DFT results

AgZn$_{7}$La$_{2}$ [Amm2, No. 38] | r2SCAN | heat of formation -0.33 eV per atom
In$_{5}$Ir [I4/mcm, No. 140] | OFR2 (remark: doubtful: it includes the strain energy of another functional's geometry) | heat of formation -0.16 eV per atom
Pb2CdO2I2 [C2/m], sheet, 1 layer | r2SCAN+rVV10 | heat of formation -1.14 eV per atom
BiIn$_{3}$Cu$_{4}$ [Pmm2, No. 25] | PBEsol | heat of formation 0.05 eV per atom
FePtCu2 [I-4m2] | PBEsol | heat of formation -0.06 eV per atom
Ba2WO5 [Pnma] | r2SCAN+D3(BJ) | heat of formation -2.99 eV per atom
Ca$_{2}$O$_{2}$Cl$_{3}$ [C2/m, No. 12] | PBEsol | heat of formation -1.93 eV per atom
Rh$_{5}$NiPt$_{4}$Co$_{4}$ [Pm, No. 6] | PBEsol | heat of formation 0.05 eV per atom